Simulation summary

Cs$_2$KInI$_4$ [P2/m] was studied in PBEsol, where its bulk modulus K equals 12 GPa.
BaSrN6Cl2 [Pm] was studied in HSE06, where its average distance d$_{avg}$ from Ba to the 14 nearest atoms equals 3.244 Å and its average distance d$_{avg}$ from Sr to the 14 nearest atoms equals 3.179 Å.
Sc$_3$Zn$_2$Sn [P4/mmm] was studied in HSE06, where its density of states within about 0.2 eV of the Fermi energy equals 0.427 states/eV per atom.
Within PET-OMat-S (machine-learned potential), Sc$_2$AsPSe$_6$Te$_2$ [P1] is found to have a bulk modulus K of 21 GPa.
HfPt3S8 [P-3m1] (+3% biaxial strain in the (0001) plane) was studied in HSE06+D3(BJ), where its wavenumber of the lowest-lying optical phonon at the Brillouin zone centre (negative if imaginary) equals 29.03 1/cm.
Within PBEsol, NbVO$_5$ [Ama2] (biaxial ε$_∥$ = +2.4%, (001) plane) is found to have a static dielectric constant κ of 12.2.
Within PBEsol, beta-Sn$_3$N$_4$ (remark: without LO-TO splitting) is found to have a top zone-centre optical mode of 758 1/cm.
Within rVV10, TlHI2 [C2/c] is found to have a wavenumber of the lowest-lying optical phonon at the Brillouin zone centre (negative if imaginary) of -38.67 1/cm.
MgIn$_2$ZnF$_6$ [Fm$\bar{3}$m] was studied in PBEsol, where its formation energy from the elements equals -2.35 eV/atom.
Ga$_3$B$_4$As$_7$ [R3m] was studied in PET-OMat-S (machine-learned potential) (remark: without LO-TO splitting), where its top zone-centre optical mode equals 650 1/cm.
Within BLYP, PbAg$_2$Se$_2$ [P$\bar{3}$m1] is found to have a C$_{33}$ of 65.52 GPa, a C$_{44}$ of 12.73 GPa, a Poisson's ratio ν$_H$ in the Hill approximation of 0.346, a longitudinal sound velocity v$_l$ (polycrystalline) of 2.926 km/s, a polycrystalline shear wave velocity of 1.419 km/s and a Debye temperature (elastic) of 157.6 K.
Within HSE06, ScAg3As2O8 [C2/m] (at 2 GPa) (remark: doubtful: two programs disagree under PBEsol) is found to have a computed bandgap energy of 2.72 eV.